Calculated properties

Formula  Space group  Method  Result
Zn₃Au₂Hf  P6/mmm, no. 191  r2SCAN  bare conduction-electron plasma energy E_p 4.72 eV; lowest unscreened intraband plasma energy over electric-field directions 3.85 eV; lowest bulk plasmon energy 9.68 eV; LSPR quality factor −ε′/ε″ (λ = 633 nm) 0.19; solar absorptance α_s (opaque) 40 %; visible light transmittance of a 10 nm film 28 %
RuCsTeO₆  Imma, no. 74  r2SCAN  total magnetic moment per atom 0.00 μ_B/atom
C30H18F12N6P2RhS6  C2/m  r²SCAN+rVV10  mean Bader charge on fluorine atoms -0.83 e
BiSn₃V₁₂  Pmmm, no. 47  r2SCAN  V 3d PDOS at E_F (states/eV/V atom) 1.00; Sn 5s PDOS at E_F (states/eV/Sn atom) 0.009; Sn 5p PDOS at E_F (states/eV/Sn atom) 0.097; Bi 6s PDOS at E_F (states/eV/Bi atom) 0.006; Bi 6p PDOS at E_F (states/eV/Bi atom) 0.066
Bi₂O₇Se  P1, no. 1  r2SCAN  d_NN(Se–O) 1.62 Å; d_NN(Bi–O) 2.06 Å
Ga₃Pd₂Y  P6/mmm, no. 191  r2SCAN  4p-projected electron count per Ga site in the occupied bands 2.3; centroid of the occupied Ga 4p PDOS (E_F = 0) -3.62 eV
Fe₂MoP₁₂  Pbcn, no. 60  r2SCAN  mean Bader charge on molybdenum atoms 0.97 e; mean Bader charge on iron atoms 0.33 e; mean Bader charge on phosphorus atoms -0.14 e
Zn₅AgRh₂Mg₂  P4/mbm, no. 127  r2SCAN  principal EFG component V_zz at the Mg site -3.36 ×10²¹ V/m²; Mg-site field-gradient asymmetry parameter 0.64; magnitude of the Mg quadrupole coupling constant 16.2 MHz; highest Mg NQR frequency 4.54 MHz; principal EFG component V_zz at the Rh site -4.78 ×10²¹ V/m²; Rh-site field-gradient asymmetry parameter 0.55
OsNdSi₃  I4mm, no. 107  r2SCAN  V/N 17.9 A^3/atom
Al₃PtNb₁₂  Pmmm, no. 47  r2SCAN  4d-projected electron count per Nb site in the occupied bands 4.3; centroid of the occupied Nb 4d PDOS (E_F = 0) -1.96 eV; 5d-projected electron count per Pt site in the occupied bands 8.7; centroid of the occupied Pt 5d PDOS (E_F = 0) -4.52 eV; 3p-projected electron count per Al site in the occupied bands 2.2; centroid of the occupied Al 3p PDOS (E_F = 0) -2.55 eV
MnCa₂F₆  P4₂/mnm, no. 136  r²SCAN+U  average QTAIM atomic volume of Ca 11.9 Å3; average QTAIM atomic volume of Mn 10.3 Å3; average QTAIM atomic volume of F 16.7 Å3
NiCo₂Ge  I4/mmm, no. 139  r2SCAN  principal EFG component V_zz at the Co site 2.99 ×10²¹ V/m²; Co-site field-gradient asymmetry parameter 0.00; magnitude of the Co quadrupole coupling constant 30.4 MHz; highest Co NQR frequency 6.50 MHz; principal EFG component V_zz at the Ni site -1.32 ×10²¹ V/m²; Ni-site field-gradient asymmetry parameter 0.00